Ca2CoWO6 (space group P21/c), neutral Co vacancy, 40-atom cell, from the pure elements
functional: r²SCAN
remark: doubtful
ΔE_f: 3.00 eV

ordered Mg1.5Zn0.5Au (space group P4/mmm), neutral Au vacancy, 24-atom supercell, elemental reference states
functional: PET-OMat-S (machine-learned potential)
ΔE_f: 1.32 eV

WAl3 (space group Pmm2), neutral antisite W on the Al sublattice (site 2 of 3), supercell size: 32 atoms, chemical potential limit: W-rich
functional: r²SCAN+SOC
remark: doubtful: it includes the strain energy of another functional's geometry
ΔE_f: 0.45 eV

MgTiCu4 (space group P4/mmm), neutral Cu vacancy (14-fold site), 24-atom supercell, elemental reference states
functional: LAK
remark: doubtful: it includes the strain energy of another functional's geometry
ΔE_f: 1.16 eV

PdGaF6 (space group P-1), neutral F vacancy (site 3 of 3), 32-atom supercell, elemental reference states
functional: SevenNet-0 (machine-learned potential)
ΔE_f: 1.98 eV

Sn5Se4 (space group P21/c), neutral Se vacancy (site 1 of 2), 36-atom cell, Sn-rich
functional: GGA-PBEsol
ΔE_f: 0.72 eV

Ca2ZnGa7 (space group P-4m2), neutral Ca vacancy, 30-atom supercell, elemental reference states
functional: r²SCAN
ΔE_f: 2.66 eV

SrYGa (space group P4/nmm), neutral Sr vacancy, 24-atom cell, from the pure elements
functional: GGA-PBEsol
ΔE_f: 2.23 eV